First-principles data

Formula & Space group & System & Method & Result \\
\hline
NbAsSe5 & - & Mo substituting for Nb in a sheet, 1 in 4 & TM & work function φ 4.66 eV \\
trigonal HfSnPtS₆ & #149 & two-dimensional structure, 1 layer & HISS & ionization energy 7.55 eV \\
trigonal Cs₂ScCoBr₆ & #164 & (101̄0) surface plane, 6.6 Å film & DFT (LDA) & magnetic moment 0.20 μ_B/atom \\
monoclinic Cs₂Sr₂STe₂ & #12 & - & DFT-r2SCAN & polycrystalline shear modulus in the Voigt-Reuss-Hill approximation 6.27 GPa; VRH-averaged elastic modulus E 16.28 GPa; isotropic Poisson ratio (VRH) 0.299; longitudinal acoustic velocity (polycrystalline average) 2.435 km/s; polycrystalline shear wave velocity 1.305 km/s; θD from elastic constants 120.3 K \\